tetragonal CrFe (P4/nmm, tetragonal); r²SCAN; ħω_p: 3.67 eV; root-mean-square Fermi velocity: 3.25 ×10⁵ m/s; product of resistivity and mean free path: 12.7 ×10⁻¹⁶ Ω m²; ħω_p,min: 2.84 eV; max. plasma freq.: 4.01 eV; product of resistivity and electron mean free path along the most favourable axis: 11.0 ×10⁻¹⁶ Ω m²
monoclinic SrZnGa (C2/m, monoclinic); r²SCAN; ħω_p: 3.81 eV; root-mean-square Fermi velocity: 5.19 ×10⁵ m/s; product of resistivity and mean free path: 19.5 ×10⁻¹⁶ Ω m²; ħω_p,min: 2.89 eV; max. plasma freq.: 4.22 eV; product of resistivity and electron mean free path along the most favourable axis: 15.9 ×10⁻¹⁶ Ω m²
orthorhombic SmCoSi2 (Cmcm, orthorhombic); r²SCAN; ħω_p: 4.47 eV; root-mean-square Fermi velocity: 5.30 ×10⁵ m/s; product of resistivity and mean free path: 13.4 ×10⁻¹⁶ Ω m²; ħω_p,min: 2.64 eV; max. plasma freq.: 5.50 eV; product of resistivity and electron mean free path along the most favourable axis: 9.07 ×10⁻¹⁶ Ω m²
rhombohedral SrNi12Si6 (R-3m, rhombohedral); r²SCAN; ħω_p: 2.85 eV; root-mean-square Fermi velocity: 2.71 ×10⁵ m/s; product of resistivity and mean free path: 17.7 ×10⁻¹⁶ Ω m²; ħω_p,min: 2.69 eV; max. plasma freq.: 3.16 eV; product of resistivity and electron mean free path along the most favourable axis: 15.1 ×10⁻¹⁶ Ω m²
hexagonal Sc4MgSnC2 (P-6m2, hexagonal); r²SCAN; ħω_p: 3.19 eV; root-mean-square Fermi velocity: 4.66 ×10⁵ m/s; product of resistivity and mean free path: 29.8 ×10⁻¹⁶ Ω m²; ħω_p,min: 0.48 eV; max. plasma freq.: 3.89 eV; product of resistivity and electron mean free path along the most favourable axis: 20.1 ×10⁻¹⁶ Ω m²
Y2RhSi2 (P4/mbm); r²SCAN; ħω_p: 3.13 eV; root-mean-square Fermi velocity: 3.90 ×10⁵ m/s; product of resistivity and mean free path: 20.2 ×10⁻¹⁶ Ω m²; ħω_p,min: 3.11 eV; max. plasma freq.: 3.13 eV; product of resistivity and electron mean free path along the most favourable axis: 19.4 ×10⁻¹⁶ Ω m²
rhombohedral Ti5C4O (R-3m, rhombohedral); r²SCAN; ħω_p: 3.76 eV; root-mean-square Fermi velocity: 3.52 ×10⁵ m/s; product of resistivity and mean free path: 13.2 ×10⁻¹⁶ Ω m²; ħω_p,min: 3.53 eV; max. plasma freq.: 4.20 eV; product of resistivity and electron mean free path along the most favourable axis: 9.71 ×10⁻¹⁶ Ω m²
tetragonal HfTiAg2 (P4mm, tetragonal); r²SCAN; ħω_p: 3.48 eV; root-mean-square Fermi velocity: 3.76 ×10⁵ m/s; product of resistivity and mean free path: 16.4 ×10⁻¹⁶ Ω m²; ħω_p,min: 3.01 eV; max. plasma freq.: 3.69 eV; product of resistivity and electron mean free path along the most favourable axis: 14.6 ×10⁻¹⁶ Ω m²
tetragonal SrPd2Al2 (P4/nmm, tetragonal); r²SCAN; ħω_p: 4.98 eV; root-mean-square Fermi velocity: 6.28 ×10⁵ m/s; product of resistivity and mean free path: 13.2 ×10⁻¹⁶ Ω m²; ħω_p,min: 3.59 eV; max. plasma freq.: 5.55 eV; product of resistivity and electron mean free path along the most favourable axis: 10.4 ×10⁻¹⁶ Ω m²
tetragonal TiMnRh4Zn2 (P4/mmm, tetragonal); r²SCAN; ħω_p: 3.10 eV; root-mean-square Fermi velocity: 3.32 ×10⁵ m/s; product of resistivity and mean free path: 18.1 ×10⁻¹⁶ Ω m²; ħω_p,min: 2.82 eV; max. plasma freq.: 3.23 eV; product of resistivity and electron mean free path along the most favourable axis: 16.6 ×10⁻¹⁶ Ω m²
SrZn2Ga2 (I4/mmm); r²SCAN; ħω_p: 6.56 eV; root-mean-square Fermi velocity: 9.60 ×10⁵ m/s; product of resistivity and mean free path: 11.4 ×10⁻¹⁶ Ω m²; ħω_p,min: 5.61 eV; max. plasma freq.: 6.99 eV; product of resistivity and electron mean free path along the most favourable axis: 10.1 ×10⁻¹⁶ Ω m²
monoclinic Sn6PTe3Se2 (C2/m, monoclinic); r²SCAN+rVV10; ħω_p: 3.90 eV; root-mean-square Fermi velocity: 7.72 ×10⁵ m/s; product of resistivity and mean free path: 26.4 ×10⁻¹⁶ Ω m²; ħω_p,min: 3.70 eV; max. plasma freq.: 4.17 eV; product of resistivity and electron mean free path along the most favourable axis: 23.4 ×10⁻¹⁶ Ω m²
tetragonal LaNi4As3 (P4/mmm, tetragonal); r²SCAN; ħω_p: 4.12 eV; root-mean-square Fermi velocity: 3.65 ×10⁵ m/s; product of resistivity and mean free path: 11.2 ×10⁻¹⁶ Ω m²; ħω_p,min: 3.28 eV; max. plasma freq.: 4.49 eV; product of resistivity and electron mean free path along the most favourable axis: 9.36 ×10⁻¹⁶ Ω m²
ThCr2Si2-type SrCo2P2; r²SCAN; ħω_p: 4.35 eV; root-mean-square Fermi velocity: 5.05 ×10⁵ m/s; product of resistivity and mean free path: 13.7 ×10⁻¹⁶ Ω m²; ħω_p,min: 2.88 eV; max. plasma freq.: 4.92 eV; product of resistivity and electron mean free path along the most favourable axis: 10.7 ×10⁻¹⁶ Ω m²
tetragonal Bi2AmO4Br (P4/mmm, tetragonal); r²SCAN; ħω_p: 0.59 eV; root-mean-square Fermi velocity: 1.85 ×10⁵ m/s; product of resistivity and mean free path: 522 ×10⁻¹⁶ Ω m²; ħω_p,min: 0.43 eV; max. plasma freq.: 0.66 eV; product of resistivity and electron mean free path along the most favourable axis: 426 ×10⁻¹⁶ Ω m²
La3IrIn5 (P-62m); r²SCAN; ħω_p: 2.48 eV; root-mean-square Fermi velocity: 3.76 ×10⁵ m/s; product of resistivity and mean free path: 31.9 ×10⁻¹⁶ Ω m²; ħω_p,min: 1.86 eV; max. plasma freq.: 2.73 eV; product of resistivity and electron mean free path along the most favourable axis: 26.2 ×10⁻¹⁶ Ω m²
monoclinic Sc3Re2Si4 (C2/c, monoclinic); r²SCAN; ħω_p: 1.40 eV; root-mean-square Fermi velocity: 1.64 ×10⁵ m/s; product of resistivity and mean free path: 46.0 ×10⁻¹⁶ Ω m²; ħω_p,min: 1.22 eV; max. plasma freq.: 1.60 eV; product of resistivity and electron mean free path along the most favourable axis: 37.7 ×10⁻¹⁶ Ω m²
rhombohedral Sr3Ni7B2 (R-3m, rhombohedral); r²SCAN; ħω_p: 1.97 eV; root-mean-square Fermi velocity: 3.16 ×10⁵ m/s; product of resistivity and mean free path: 42.1 ×10⁻¹⁶ Ω m²; ħω_p,min: 1.69 eV; max. plasma freq.: 2.43 eV; product of resistivity and electron mean free path along the most favourable axis: 29.4 ×10⁻¹⁶ Ω m²
tetragonal HfGa2 (I41/amd, tetragonal); r²SCAN; ħω_p: 4.12 eV; root-mean-square Fermi velocity: 6.21 ×10⁵ m/s; product of resistivity and mean free path: 19.1 ×10⁻¹⁶ Ω m²; ħω_p,min: 3.56 eV; max. plasma freq.: 4.37 eV; product of resistivity and electron mean free path along the most favourable axis: 16.5 ×10⁻¹⁶ Ω m²
cubic UPb3 (Pm-3m, cubic); r²SCAN; ħω_p: 5.23 eV; root-mean-square Fermi velocity: 7.11 ×10⁵ m/s; product of resistivity and mean free path: 14.0 ×10⁻¹⁶ Ω m²
tetragonal SrEuTl2 (P4/mmm, tetragonal); r²SCAN; ħω_p: 4.28 eV; root-mean-square Fermi velocity: 6.48 ×10⁵ m/s; product of resistivity and mean free path: 18.7 ×10⁻¹⁶ Ω m²; ħω_p,min: 3.87 eV; max. plasma freq.: 4.47 eV; product of resistivity and electron mean free path along the most favourable axis: 17.0 ×10⁻¹⁶ Ω m²
orthorhombic MgPd6Zn5 (Cmmm, orthorhombic); r²SCAN; ħω_p: 6.79 eV; root-mean-square Fermi velocity: 10.9 ×10⁵ m/s; product of resistivity and mean free path: 12.2 ×10⁻¹⁶ Ω m²; ħω_p,min: 5.75 eV; max. plasma freq.: 8.44 eV; product of resistivity and electron mean free path along the most favourable axis: 8.09 ×10⁻¹⁶ Ω m²
hexagonal Sc5Ag3 (P63/mcm, hexagonal); r²SCAN; ħω_p: 2.01 eV; root-mean-square Fermi velocity: 1.56 ×10⁵ m/s; product of resistivity and mean free path: 20.7 ×10⁻¹⁶ Ω m²; ħω_p,min: 1.91 eV; max. plasma freq.: 2.19 eV; product of resistivity and electron mean free path along the most favourable axis: 17.0 ×10⁻¹⁶ Ω m²
monoclinic Sc2Pd4Au3 (C2/m, monoclinic); r²SCAN; ħω_p: 3.89 eV; root-mean-square Fermi velocity: 4.56 ×10⁵ m/s; product of resistivity and mean free path: 16.0 ×10⁻¹⁶ Ω m²; ħω_p,min: 3.38 eV; max. plasma freq.: 4.55 eV; product of resistivity and electron mean free path along the most favourable axis: 12.2 ×10⁻¹⁶ Ω m²